Simulation summary

CoPdRh₂ (R3m); r2SCAN meta-GGA; Co-site Vzz: -1.72 ×10²¹ V/m²; asymmetry parameter of the electric field gradient at Co: 0.00; Co quadrupolar coupling magnitude: 17.5 MHz; max. NQR freq. (Co): 3.74 MHz; Pd-site Vzz: 0.86 ×10²¹ V/m²; asymmetry parameter of the electric field gradient at Pd: 0.00
AlBiGa₂O₆ (C2/c); r2SCAN meta-GGA; n-type DOS effective mass: 2.0 m₀; Nc at 300 K: 6.9e+19 cm⁻³; ΔE to next CB: 0.63 eV; hole effective mass mp*: 1.6 m₀; effective hole mass for density of states calculations: 2.2 m₀; effective valence band density of states (300 K): 8.3e+19 cm⁻³
BaCu₅Ga₂ (Immm); r2SCAN meta-GGA; DOS at the Fermi level: 0.45 per eV per atom
HgRb₆Se₄ (P6₃mc); r2SCAN+rVV10; B0: 20 GPa
NaCl-type rhodium monohydride; r2SCAN meta-GGA; μ_0M_s: 0.52 T; spin polarization of the density of states at the Fermi level: -43 %
Ag₃FS (R3); r2SCAN+SOC; r2SCAN band gap with spin-orbit coupling: 0.67 eV
CaRu2Al9 (P6/mmm); r2SCAN meta-GGA; Ca-site Vzz: 1.48 ×10²¹ V/m²; asymmetry parameter of the electric field gradient at Ca: 0.00; Ca quadrupolar coupling magnitude: 1.46 MHz; max. NQR freq. (Ca): 0.313 MHz; Ru-site Vzz: 7.19 ×10²¹ V/m²; asymmetry parameter of the electric field gradient at Ru: 0.00
Ba₄ClPt₂ (R3̄m); r2SCAN+rVV10; calculated band-gap energy: 0.00 eV